Within r²SCAN, hexagonal AlB3O6 (aluminium metaborate) (P63mc, #186) is found to have a magnetic moment per atom of 0.00 μB per atom.

Within r2SCAN+U, orthorhombic CrLi2O3 (Ama2, #40) is found to have a crystal density of 3.19 g/cc and an E_hull (compound itself excluded from the hull) of 26 meV atom⁻¹.

tetragonal TiHgTl2Te4 (I-42m, #121) was studied in r2SCAN+rVV10, where its shear modulus μ equals 13.6 GPa and its E equals 35 GPa.

orthorhombic BiSrAgTe3 (Cmcm, #63) was studied in r2SCAN+rVV10, where its ΔH_f equals -0.78 eV per atom.

monoclinic Ga2Fe3Li5O10 (Pm, #6) was studied in r2SCAN+U, where its maximum on-site magnetic moment equals 3.72 Bohr magnetons and its energy change from FM to the most stable non-FM ordering equals -231.4 meV per magnetic atom.

Ca2Co2Si (C2/c) (no spin) was studied in r²SCAN, where its mean atomic volume equals 18.0 Å^3/atom.

rhombohedral VCr2ScO6 (R3, #146) was studied in r2SCAN+rVV10, where its crystal density equals 4.83 g/cc, its E_hull (compound itself excluded from the hull) equals 33 meV atom⁻¹ and its cohesive energy equals 6.24 eV per atom.

Within r2SCAN+U+rVV10, triclinic Cr2B2O5 (P-1, #2) is found to have a magnetic moment per atom of 0.00 μB per atom.